InSn5Sb6 in P3m1 by r2SCAN+rVV10 → shear elastic modulus 28 GPa, Young's modulus E 71 GPa
Sc12C5S7 in P-31m by r²SCAN → shear elastic modulus 93 GPa, Young's modulus E 224 GPa
Cu4ZnTa2SbO12 in P1 by r2SCAN+U → shear elastic modulus 83.5 GPa, Young's modulus E 215 GPa
Mo(SO4)S in P4/nmm by r2SCAN+U → shear elastic modulus 46 GPa, Young's modulus E 119 GPa
Cr3VO6 in R32 by r2SCAN+U+rVV10 → shear elastic modulus 100 GPa, Young's modulus E 262 GPa
ScNb2MoC3H in R3m by PBEsol → shear elastic modulus 135 GPa, Young's modulus E 342 GPa
DyNbB4 in P6/mmm by PBEsol → shear elastic modulus 224 GPa, Young's modulus E 509 GPa
Cu2Bi4Te in R-3m by r2SCAN+rVV10 → shear elastic modulus 17 GPa, Young's modulus E 44 GPa
B3AsSe2 in R3m by r2SCAN+rVV10 → shear elastic modulus 41 GPa, Young's modulus E 100 GPa
W6O15N in Pm by PBEsol → shear elastic modulus 99 GPa, Young's modulus E 260 GPa
LiSc2Au in F-43m by r²SCAN → shear elastic modulus 33 GPa, Young's modulus E 86 GPa
Ir2B3 in P63/mmc by r²SCAN → shear elastic modulus 111 GPa, Young's modulus E 297 GPa
Ta3As2Se in P-62m by r2SCAN+rVV10 → shear elastic modulus 113 GPa, Young's modulus E 281 GPa
CrAlGe in Fdd2 by r²SCAN → shear elastic modulus 69 GPa, Young's modulus E 162 GPa
SiP3H in R3 by r²SCAN → shear elastic modulus 22 GPa, Young's modulus E 57 GPa
Li18ZnNi3Mn4(CO3)8F18 in P-1 by r²SCAN → shear elastic modulus 50 GPa, Young's modulus E 128 GPa
Al7O3(PO4)5 in P1 by r²SCAN → shear elastic modulus 29 GPa, Young's modulus E 71 GPa
Cs5ScWO4(BO3)2 in P21 by r²SCAN → shear elastic modulus 10 GPa, Young's modulus E 26 GPa
Mg2CoRhO6 in R3 by r²SCAN → shear elastic modulus 90 GPa, Young's modulus E 235 GPa
Ag4ZnP12 in P2_1/c by r²SCAN → shear elastic modulus 32 GPa, Young's modulus E 82 GPa
LuMnGa in Pnma by r²SCAN → shear elastic modulus 51 GPa, Young's modulus E 126 GPa
Pa3Ge2 in P4/mbm by r²SCAN → shear elastic modulus 56 GPa, Young's modulus E 145 GPa
Cu2Pt4SiB2S10 in Pmna by r²SCAN → shear elastic modulus 40 GPa, Young's modulus E 106 GPa
SiTe2O8 in P2_1 by r2SCAN+rVV10 → shear elastic modulus 95 GPa, Young's modulus E 217 GPa